{"compound": "hexagonal WNbS4", "space_group": "P-6m2, No. 187", "method": "r²SCAN+D3(BJ)", "density [g/cm³]": 6.008, "mean distance to the nearest neighbour [Å]": 2.436, "lattice constant a [Å]": 3.248, "lattice constant c [Å]": 12.25, "mean distance from the Nb site to its 6 nearest neighbours [Å]": 2.452}
{"compound": "ZrO2", "space_group": "C2/m", "method": "DFT-HSE06", "density [g/cm³]": 4.633, "mean distance to the nearest neighbour [Å]": 2.000, "lattice constant a [Å]": 13.22, "lattice constant b [Å]": 3.978, "lattice constant c [Å]": 7.027, "β of the conventional cell [°]": 107.1, "experiment": "ZrO2 (α, P21/c): density = 5.68 g/cm³"}
{"compound": "orthorhombic TiNb2B4", "space_group": "Immm, No. 71", "method": "DFT-r2SCAN", "density [g/cm³]": 6.446, "mean distance to the nearest neighbour [Å]": 2.039, "lattice constant a [Å]": 3.109, "lattice constant b [Å]": 3.281, "lattice constant c [Å]": 13.99, "mean distance from the Nb site to its 7 nearest neighbours [Å]": 2.413}
{"compound": "cubic caesium auride oxide (Cs3AuO)", "space_group": "Pm-3m, No. 221", "method": "DFT-r2SCAN", "density [g/cm³]": 5.175, "mean distance to the nearest neighbour [Å]": 3.146, "lattice constant a [Å]": 5.812, "mean distance from the Cs site to its 2 nearest neighbours [Å]": 2.906}
{"compound": "orthorhombic Ta3P5", "space_group": "Cmcm, No. 63", "method": "DFT-PBEsol", "density [g/cm³]": 8.458, "mean distance to the nearest neighbour [Å]": 2.371, "lattice constant a [Å]": 4.890, "lattice constant b [Å]": 10.58, "lattice constant c [Å]": 10.59, "mean distance from the P site to its first shell of neighbours [Å]": 2.455}
{"compound": "Heusler ScCu2In", "space_group": "Fm-3m", "method": "DFT-r2SCAN", "density [g/cm³]": 7.401, "mean distance to the nearest neighbour [Å]": 2.755, "lattice constant a [Å]": 6.362, "mean distance from the Sc site to its 8 nearest neighbours [Å]": 2.755, "experiment": "a = 6.362 Å (MnCu2Al type)"}
{"compound": "monoclinic Ir2Cu5", "space_group": "C2/m, No. 12", "method": "DFT-r2SCAN", "density [g/cm³]": 13.42, "mean distance to the nearest neighbour [Å]": 2.543, "lattice constant a [Å]": 8.279, "lattice constant b [Å]": 3.699, "lattice constant c [Å]": 5.722, "β of the conventional cell [°]": 97.24}
{"compound": "orthorhombic ordered K0.25Rb0.75ClF", "space_group": "Amm2, No. 38", "method": "DFT-HSE06", "density [g/cm³]": 2.832, "mean distance to the nearest neighbour [Å]": 2.421, "lattice constant a [Å]": 5.621, "lattice constant b [Å]": 5.620, "lattice constant c [Å]": 19.06, "mean distance from Rb to its 5 nearest neighbours [Å]": 2.816}